1. Rb3KMg2Cl8 (P-3m1): r2SCAN+rVV10 formation energy -2.22 eV per atom
2. SiAsH (Pm): r2SCAN + spin-orbit coupling spin-orbit-induced spin splitting in the valence band 9 meV, SOC-induced conduction-band spin splitting 0.00 meV, conduction-band spin-splitting coefficient α 0.11 eV Å
3. Zr2Co21B6 (Fm-3m): DFT-r2SCAN Zr 4d partial density of states at the Fermi level per eV per Zr atom 0.31, Co 3d partial density of states at the Fermi level per eV per Co atom 1.16, B 2p partial density of states at the Fermi level per eV per B atom 0.18
4. TbCo12B6 (R-3m): DFT-r2SCAN per-atom electron population of the occupied Tb(5d) states 2.1, occupied Tb 5d band center relative to the Fermi level -3.01 eV, per-atom electron population of the occupied Co(3d) states 7.8, occupied Co 3d band center relative to the Fermi level -2.33 eV, per-atom electron population of the occupied B(2p) states 2.7, occupied B 2p band center relative to the Fermi level -4.42 eV
5. MgAsSe3 (R-3): r2SCAN+rVV10 bulk modulus 28 GPa
6. Na2PuZr2S6 (C2/m): DFT-HSE06 calculated bandgap 0.00 eV
7. Ca2Ir4ZnP3 (P-4m2): DFT-r2SCAN shear elastic modulus 61.2 GPa, elastic modulus 164 GPa, Poisson's ratio (μ) 0.34, mass density 10.3 g/cm³, modulus of hydrostatic compression 173 GPa, universal elastic anisotropy index 0.12
8. Y2Ti2SiO9 (C2/m): DFT-r2SCAN per-atom electron population of the occupied Y(4d) states 1.1, Y 4d-band center vs. VBM (occupied states) -2.45 eV, per-atom electron population of the occupied Ti(3d) states 1.9, Ti 3d-band center vs. VBM (occupied states) -3.14 eV, per-atom electron population of the occupied Si(3p) states 0.9, Si 3p-band center vs. VBM (occupied states) -3.86 eV
9. Mg2InGa4 (P1): DFT-r2SCAN per-atom electron population of the occupied In(5s) states 1.2, occupied In 5s band center relative to the Fermi level -5.12 eV, per-atom electron population of the occupied In(5p) states 2.1, occupied In 5p band center relative to the Fermi level -3.41 eV, per-atom electron population of the occupied Ga(4s) states 1.2, occupied Ga 4s band center relative to the Fermi level -6.20 eV
10. PuAm6O12 (R-3): r2SCAN+U magnitude of the spin contribution to the plutonium magnetic moment in the presence of SOC 3.32 μB, magnitude of the spin contribution to the americium magnetic moment in the presence of SOC 4.95 μB, total spin moment (SOC included) 29.17 μB per formula unit
11. VWMo (C2/m): DFT-r2SCAN nearest-neighbour bond length d(V–Mo) 2.66 Å, d_NN(W–W) 2.66 Å
12. InTa3O9 (Pnma): DFT-r2SCAN conduction-band density-of-states effective mass 4.2 mₑ, N_C (300 K) 2.1e+20 per cm³, CB1–CB2 separation 0.00 eV, effective hole mass 2.2 mₑ, density-of-states mass m_d* for holes 2.0 mₑ, effective DOS N_v (T = 300 K) 6.9e+19 per cm³
13. SiP2Se6 (R3): r2SCAN+rVV10 per-atom electron population of the occupied Si(3p) states 2.3, per-atom electron population of the occupied P(3p) states 3.1, per-atom electron population of the occupied Se(4p) states 4.3, Se 4p-band center vs. VBM (occupied states) -2.42 eV
14. CaHg4F12 (I4/mmm): DFT-r2SCAN real part ε_1 of the complex permittivity for 633 nm light 1.4, dielectric loss factor ε″ at 633 nm wavelength 0.39
15. Y3Ag4Sn2Si2 (Immm): DFT-r2SCAN bulk modulus 91 GPa
16. CdI2 (R-3m): r2SCAN+rVV10 per-atom electron population of the occupied Cd(4d) states 10, Cd 4d-band center vs. VBM (occupied states) -7.72 eV, per-atom electron population of the occupied I(5p) states 5.5, I 5p-band center vs. VBM (occupied states) -1.47 eV
17. Cs2KMg2H7 (I4/mmm): DFT-HSE06 calculated min. direct gap 4.26 eV, calculated band gap including spin-orbit coupling 4.22 eV
18. Tl3PaSn2S6 (C2/m): r2SCAN+rVV10 per-atom electron population of the occupied Sn(5s) states 1.9, Sn 5s-band center vs. VBM (occupied states) -4.95 eV, per-atom electron population of the occupied Sn(5p) states 1.5, per-atom electron population of the occupied S(3p) states 4.5, S 3p-band center vs. VBM (occupied states) -2.57 eV
19. WNi4Pt4 (I4/mmm): DFT-r2SCAN logarithmic volume derivative of the magnetic moment 4.61, modulus of hydrostatic compression 244 GPa
20. Bi2Co2O7 (Fd-3m): DFT-HSE06 largest magnitude of the magnetisation integrated over one O-centred atomic sphere 0.21 μB, largest magnitude of the magnetisation integrated over one Co-centred atomic sphere 0.16 μB
21. V2RuB2 (P4/mbm): DFT-r2SCAN σ_abs/V for a small spherical nanoparticle in water at λ = 400–700 nm 9.6 μm²/μm³, σ_abs/V for a small spherical nanoparticle in water at λ = 700–1350 nm 4.4 μm²/μm³
22. Ti2FeNi (Fm-3m): DFT-r2SCAN ε″ (interband, 0.5 eV) 39, ε″ (interband, 0.75 eV) 22, ε″ (interband, 1 eV) 21, ε″ (interband, 1.25 eV) 25, ε″ (interband, 1.5 eV) 21, ε″ (interband, 2 eV) 21
23. SrAc2H4S2 (I4/mmm): DFT-r2SCAN Sr-site V_zz -0.144 ×10²¹ V/m², η of the EFG at Sr 0.00, abs(C_Q) for Sr 1.06 MHz, max. NQR freq. (Sr) 0.177 MHz, Ac-site V_zz 9.65 ×10²¹ V/m², η of the EFG at Ac 0.00
24. Zr2Cu2Si3 (Cmcm): DFT-r2SCAN σ_abs/V for a small spherical nanoparticle in water at λ = 400–700 nm 12 μm²/μm³, σ_abs/V for a small spherical nanoparticle in water at λ = 700–1350 nm 5.0 μm²/μm³
25. KCeCu2Cl8 (P-1): r2SCAN+U Cu 3d-band center vs. VBM (occupied states) -1.63 eV, per-atom electron population of the occupied Cl(3p) states 5.4, Cl 3p-band center vs. VBM (occupied states) -2.84 eV
26. W3O7F (Cmmm): r2SCAN+U DOS at E_F 0.11 per eV per atom
27. CaRuVO6 (P-31c): DFT-r2SCAN Ca-site V_zz -1.03 ×10²¹ V/m², η of the EFG at Ca 0.11, abs(C_Q) for Ca 1.02 MHz, max. NQR freq. (Ca) 0.218 MHz, Ru-site V_zz 1.46 ×10²¹ V/m², η of the EFG at Ru 0.16
28. LaOI (P4/nmm): r2SCAN+rVV10 ab-plane hole mass 0.96 mₑ, m*_h,∥c 1.6 mₑ
29. Mg5Zn24 (I-43m): DFT-r2SCAN L* value 92, color coordinate a* 0.00, b* 0.00, chroma C* 0.00
30. Zr4C2BiP (P-6m2): DFT-r2SCAN nearest-neighbour bond length d(Zr–C) 2.32 Å, nearest-neighbour bond length d(Zr–P) 2.67 Å, nearest-neighbour bond length d(Zr–Bi) 3.15 Å
31. Ni2BiS (Pmma): r2SCAN+rVV10 V/N 17.6 Å3/atom
32. HfNiAu (Cmcm): DFT-r2SCAN formation energy -0.50 eV per atom